First-principles data

| formula | system | functional | remark | nearest-neighbour Br_ads–Si_surf distance [Å] |
|---|---|---|---|---|
| Br* on O-precovered, Si-terminated tetragonal MoSi2(112) (12.1 O/nm²) | lateral cell area: 1.24 nm² | rev-vdW-DF2 | the surface itself rearranges; the layer has a lower arrangement that the search missed; may include a further rebuilding of the surface | 2.25 |